{"compound": "Cr at the Σ5 (210)[001] symmetric tilt grain boundary in fcc Cu", "system": "one solute atom per 0.86 nm²", "method": "r2SCAN meta-GGA", "remark": "this method missed its lab check", "minimum segregation energy over all sites, relative to a substitutional site in bulk Cu (negative if bound) [eV]": -0.34}
{"compound": "Cr solute atom at a CSL interface of Cu(111) and Ru(0001)", "system": "substituting on the most compressed Cu site, one solute atom per 0.72 nm², matched at 13:12 surface cells, rotated by 16.1°, Ru strained by -2.7% and -2.7%", "method": "r2SCAN meta-GGA", "remark": "not checked against measurements; an idealized interface, with no sites tried inside the Ru", "dopant or impurity segregation energy, bulk Cu substitutional site as zero (negative if trapped) [eV]": 0.08}
{"compound": "P at the coincidence interface of Cu(111) with Al-terminated wurtzite AlN(0001)", "system": "one solute atom per 0.72 nm², matched at 13:9 surface cells, rotated by 13.9°, AlN strained by -2.2% and -2.2%", "method": "r2SCAN meta-GGA", "remark": "not checked against measurements; an idealized interface, with no sites tried inside the AlN", "minimum segregation energy over all sites, relative to a substitutional site in bulk Cu (negative if bound) [eV]": -0.89}